Simulation summary

Compound; Symmetry; Case; Method; Result
TiTe2 (titanium(IV) telluride); -; atomically thin sheet; PBE+D3(BJ); work function 4.8 eV
PdRuFe4; Cmmm; (1,1) superlattice; PBE; mean distance from Pd to its 14 nearest neighbours 2.782 Å
HgGeSe2; -; atomically thin sheet; rev-vdW-DF2; "lattice constant a 4.151 Å; mean distance to the nearest neighbour 2.622 Å; height between the outermost atoms 4.816 Å"
FeMoCo3Pt3; P-4m2; (1,1) superlattice; r2SCAN; "density of states within about 0.4 eV of the Fermi level 0.760 states/eV per atom; spin polarisation near the Fermi level -23.63 %; largest spin moment on one atom 3.192 μB"
PdPtGeSi; P2_1; (2,2) superlattice; PW91; density of states within about 0.4 eV of the Fermi level 0.303 states/eV per atom
PtNiSe2; -; sheet; PBE+D3(BJ); theoretical band gap 0.0 eV
BiSbTe3; -; sheet, two layers, turned 180°, Te over Sb; PBEsol+D3(BJ); electron affinity 4.4 eV
ZrS2 (zirconium(IV) sulfide); -; atomically thin sheet; rev-vdW-DF2; electron affinity 5.5 eV